Computed values

| formula | symmetry | functional | mean atomic volume [Å3/atom] |
|---|---|---|---|
| zinc manganese oxide Zn2MnO3 | P31m | r2SCAN+U | 12 |